First-principles data

crystal	space group	functional	Ba-site bond length averaged over the 2 nearest neighbours [Å]
barium magnesium tin nitride BaMg₃SnN₄	No. 8	DFT-r2SCAN	2.853